Formula, Symmetry, Theory, Ionization potential (semilocal DFT) [eV], Electron affinity (semilocal DFT) [eV]
Mg2HgTe3(010), No. 44, r2SCAN+rVV10, 5.73, 4.05